r2SCAN+rVV10 predicts that rhombohedral YCuOSe (R-3m, #166) has a heat of formation of -2.2 eV/atom.
DFT (r2SCAN) gives trigonal Ce2SbH3 (P-3m1, #164) a heat of formation of -0.9 eV/atom.
DFT (PBE) predicts that orthorhombic Co5Pt13Sn2 (Cmmm, #65) has a heat of formation of -0.1 eV/atom.
DFT (r2SCAN) gives tetragonal Cu2ScAlS4 (I-4, #82) a heat of formation of -1.2 eV/atom.
DFT (r2SCAN) predicts that tetragonal K3Ca2MnBi3 (P4/nmm, #129) has a heat of formation of -0.7 eV/atom.
DFT (r2SCAN) gives NaSr2BrO6 (C2/m) a heat of formation of -1.6 eV/atom.
DFT (r2SCAN) gives LiOsO3 (Pnna) a heat of formation of -1.5 eV/atom.
r2SCAN+rVV10 predicts that BiCdSe2Br (C2/m) has a heat of formation of -0.7 eV/atom.